ZnMnSnO4 (No. 74) was studied in r2SCAN+U, where its bulk modulus K equals 152 GPa.
Ti6PdZn (No. 200) was studied in DFT-r2SCAN, where its bulk modulus K equals 127 GPa.
Within DFT-r2SCAN, La2ZnSn2 (No. 12) is found to have a bulk modulus K of 54 GPa.
Within r2SCAN+rVV10, Sr2MgAs2 (No. 36) is found to have a bulk modulus K of 44 GPa.
Within DFT-r2SCAN, LaMgIn6 (No. 123) is found to have a bulk modulus K of 49 GPa.
Within DFT-r2SCAN, Mg3AgBi (No. 11) is found to have a bulk modulus K of 45 GPa.
Within r2SCAN+rVV10, C12H24AgI3S6 (No. 12) is found to have a bulk modulus K of 12 GPa.
Sc3CoRu2Ga3 (P-62m) was studied in DFT-r2SCAN, where its bulk modulus K equals 131 GPa.
ZnBeS2 (No. 122) was studied in DFT-r2SCAN, where its bulk modulus K equals 88 GPa.
Zr2TiIn3 (No. 65) was studied in DFT-r2SCAN, where its bulk modulus K equals 97 GPa.
Within DFT-r2SCAN, Hf3ZrBi2As2 (No. 156) is found to have a bulk modulus K of 111 GPa.
Within DFT-r2SCAN, Sc2InC (R-3m) is found to have a bulk modulus K of 89 GPa.
Within DFT-r2SCAN, Ba2HfO4 (No. 55) is found to have a bulk modulus K of 107 GPa.
NiRhSi (No. 129) was studied in DFT-r2SCAN, where its bulk modulus K equals 237 GPa.
Within DFT-r2SCAN, Sr3Ca2Si2N6 (No. 15) is found to have a bulk modulus K of 97 GPa.
Y6Al2N (Fm-3m) was studied in DFT-r2SCAN, where its bulk modulus K equals 64 GPa.
SrAl7 (No. 225) was studied in DFT-r2SCAN, where its bulk modulus K equals 62 GPa.
Within DFT-r2SCAN, AuGaSn (No. 216) is found to have a bulk modulus K of 79 GPa.
BaTe2 (No. 12) was studied in r2SCAN+rVV10, where its bulk modulus K equals 25 GPa.
Within r2SCAN+rVV10, PtAlTe4 (C2/m) is found to have a bulk modulus K of 50 GPa.
Ta2Be17 (No. 166) was studied in DFT-r2SCAN, where its bulk modulus K equals 148 GPa.
X1-La2SiO5 was studied in DFT-r2SCAN, where its bulk modulus K equals 95 GPa.
ZrTa4S8 (P63/mmc) was studied in DFT-r2SCAN, where its bulk modulus K equals 99 GPa.
La5S6 (No. 12) was studied in r2SCAN+rVV10, where its bulk modulus K equals 67 GPa.